Formula; Symmetry; Case; Theory; Cell volume per atom [Å^3/atom]
AsFO; No. 166; -; HSE06 hybrid DFT; 13
Ga₅InSb₆; No. 156; -3% equibiaxial strain in (101̄0); HSE12s; 29
Hg4RhNi; I4/mmm; -; DFT-LDA; 20
In₄O₈Sn; No. 12; -0.8% uniaxial deformation along [001]; r2SCAN meta-GGA; 14
Pt₃S₈Sn; No. 12; -; r2SCAN+D3(BJ); 20
AuIr₂Zn₄; No. 65; -; r2SCAN meta-GGA; 15
ordered Ge₀.₅Si₂.₅C; No. 38; under 4.5 GPa pressure; DFT-LDA; 14
AuCs₂H₆Sc; No. 8; -; PET-OMat-S (machine-learned potential); 23